DFT results

compound & space group & theory & remark & result & lab value \\
\hline
Au3TaS4 & R3 & r2SCAN+rVV10 & - & formation energy per atom -0.4 eV atom⁻¹ & - \\
MnNaO$_{2}$ & C2/c & DFT (r2SCAN) & - & formation energy per atom -2.0 eV atom⁻¹ & - \\
As$_{2}$NaNi$_{3}$ & C2/m & the learned potential PET-OMATPES, at its own relaxed structure and not DFT's & - & relaxed volume (MLIP only) 15.39 Å3/atom; formation energy from geometry optimization with a machine learning interatomic potential alone -0.343 eV atom⁻¹; E$_{hull}$ (ML potential only, no DFT relaxation) 33 meV/atom & - \\
Co$_{2}$Na$_{3}$O$_{5}$ & P2$_{1}$/m & r2SCAN+U & the magnetic order is undecided & net magnetization 0.1 μB per atom & - \\
RbPdVF6 & F-43m & r2SCAN+U & - & cell volume per atom 16 Å3/atom & - \\
Ba$_{4}$Co$_{2}$Fe$_{2}$O$_{11}$ & R$\bar{3}$m & DFT (r2SCAN) & - & cell volume per atom 14 Å3/atom & - \\
As$_{4}$CdMgSi$_{2}$ & I$\bar{4}$ & HSEsol & - & cell volume per atom 23 Å3/atom & - \\
OsSi$_{2}$ & Cmce & DFT (r2SCAN) & - & formation energy per atom -0.5 eV atom⁻¹ & formation enthalpy -24.6 kcal/mol (298 K) \\
LiRhBe4 & F-43m & DFT-PBE & - & modulus of rigidity 55 GPa; elastic modulus (E) 144 GPa & - \\
MgInAlTe4 & I-4 & HSEsol & - & calculated minimum direct energy gap 1.80 eV; density 4.89 g cm⁻³ & - \\
O$_{3}$PbSi & Pm$\bar{3}$m & hybrid DFT (HSE06) & - & calculated energy gap 2.8 eV & - \\
H$_{11}$Mo$_{9}$ & R$\bar{3}$m & DFT (r2SCAN) & - & modulus of rigidity 141 GPa; elastic modulus (E) 357 GPa & - \\